[r²SCAN] Zr4IrCu in I422: formation enthalpy = -0.4 eV per atom
[r2SCAN shifted to the HSE06 gap] NaNpTiO6 in P-31c: direct absorption edge (α = 1 μm⁻¹) = 3.11 eV, calculated absorption onset energy minus bandgap = 0.06 eV, direct absorption edge (α = 10 μm⁻¹) = 3.93 eV, α at 589 nm (direct transitions only) = 0.00 per μm, ideal solar cell efficiency η (thickness L = 0.5 μm, direct absorption) = 2.8 %
[r²SCAN] rhombohedral Ca1 Pt3 in R-3m, no. 166: resistivity–mean free path product along the worst axis = 36.3 ×10⁻¹⁶ Ω m²
[r²SCAN] orthorhombic Ca1 Rh1 Sn1 in Pnma, no. 62: unscreened free-electron (Drude) plasma energy = 4.00 eV, smallest eigenvalue of the unscreened plasma frequency tensor = 3.18 eV, energy of the lowest plasmon mode = 12.55 eV, localised surface plasmon Q factor (−ε1/ε2) for 633 nm light = 0.59, solar absorptivity of the opaque material = 39 %, daylight transmittance of a 10 nm film = 43 %